Simulation summary

Compound, Symmetry, Case, Method, Result
SrAg2Zn2, P4/nmm, "(100) surface, 8.9 Å film", r2SCAN meta-GGA, mean distance to the nearest neighbour 2.735 Å; distance between the film's outermost nuclei 6.918 Å; shortest distance between two atoms 2.538 Å
Ti₃Ir₂Pt (110), P4/mmm, 8.1-Å-thick slab, r2SCAN meta-GGA, mean distance to the nearest neighbour 2.600 Å; distance between the film's outermost nuclei 6.856 Å; shortest distance between two atoms 2.537 Å
Mg₃Pd, -, "(112̄0)-oriented film, ca. 12 Å thick, outermost magnesium exchanged for lithium", GGA-PBEsol, mean distance to the nearest neighbour 2.644 Å; height between the outermost atoms 9.214 Å; distance from a replaced site to the nearest atom of the rest of the film 2.620 Å
Ti₄Pt₅Zn (101), P4/mmm, 11.1-Å-thick slab, r2SCAN meta-GGA, mean distance to the nearest neighbour 2.636 Å; distance between the film's outermost nuclei 10.41 Å; shortest distance between two atoms 2.481 Å
LaTiNi₂Ge₂ (112̄0), P3̄m1, 4.1-Å-thick slab, r2SCAN meta-GGA, mean distance to the nearest neighbour 2.455 Å; distance between the film's outermost nuclei 2.197 Å; shortest distance between two atoms 2.289 Å
ZnSi2O5, Cmcm, "(001) surface, 9.7 Å film", r2SCAN meta-GGA, mean distance to the nearest neighbour 1.680 Å; distance between the film's outermost nuclei 9.049 Å; shortest distance between two atoms 1.566 Å
MnFe₂Co₈Ni (010), Cmm2, 15.7-Å-thick slab, GGA-PBEsol, mean distance to the nearest neighbour 2.422 Å; distance between the film's outermost nuclei 14.18 Å; shortest distance between two atoms 2.403 Å
Ag₂S₃ (100), Fdd2, 9.0-Å-thick slab, r2SCAN meta-GGA, mean distance to the nearest neighbour 2.242 Å; distance between the film's outermost nuclei 8.117 Å; shortest distance between two atoms 2.022 Å